ωB97M-V//PBE0-D3(BJ) predicts that the gas-phase reaction SiCl3(NEtMe) → SiCl3(NHMe) + C2H4 (remark: not checked against measurements) has a reaction enthalpy change, ΔH_rxn (298 K) of 77.0 kJ/mol, a Gibbs free energy change of the reaction at 298 K and 1 bar of 26 kJ/mol, a Gibbs free energy change of the reaction at 500 K and 1 bar of -9 kJ/mol and a Gibbs free energy change of the reaction at 700 K and 1 bar of -44 kJ/mol.

r2SCAN-D4//ωB97X-D3(BJ) predicts that the gas-phase abstraction Ir(EtCp)(cod) + CH3 → Ir(cyclo[C(CHCH3)CHCHCHCH])(cod) + CH4 (cod: 1,5-cyclooctadiene) (remark: the same calculation in ωB97M-V missed its lab check on transition metals' reaction enthalpies) has an enthalpy change from reactants to products at 298 K of -72.3 kJ/mol.

PBE0-D3(BJ)//ωB97X-D3(BJ) gives the gas-phase silylation NiCl2 + Si2H6 → Ni(SiH3)Cl + SiH3Cl (remark: not checked against measurements) an enthalpy change from reactants to products at 298 K of 36.6 kJ/mol.

rev-vdW-DF2//PBE0-D3(BJ) predicts that the gas-phase reaction CpH → Cp + H has a molar enthalpy of reaction at 298 K of 341.6 kJ/mol.

PBE0-D3(BJ) gives the gas-phase reaction Ir(MeCp)(C2H4)2 + NH3 → Ir(NH2)(C2H4)2 + MeCpH (remark: not checked against measurements) a reaction enthalpy change, ΔH_rxn (298 K) of 219.2 kJ/mol and a reaction entropy at 298 K and 1 bar of 47 J/(mol K).

PBE0-D3(BJ) predicts that the gas-phase reaction IrBr3 + H2 → IrHBr2 + HBr (remark: not checked against measurements; a ground state's spin is unsure) has a reaction enthalpy change, ΔH_rxn (298 K) of -2.0 kJ/mol and a reaction entropy at 298 K and 1 bar of 27 J/(mol K).

PW6B95-D3(BJ)//ωB97X-D3(BJ) gives the gas-phase reaction HfI4 + SiH(OSiH3)3 → HfHI3 + SiI(OSiH3)3 (second reactant: a molecular model of a hydride; surface modeled: silica) (remark: not checked against measurements) an enthalpy change from reactants to products at 298 K of 111.5 kJ/mol.

optB88-vdW//PBE0-D3(BJ) gives the gas-phase reaction Ir(EtCp)(chd) → Ir(CH3)(chd) + cyclo[C(CH2)CHCHCHCH] (chd: 1,3-cyclohexadiene) (remark: not checked against measurements) a molar enthalpy of reaction at 298 K of 286.7 kJ/mol.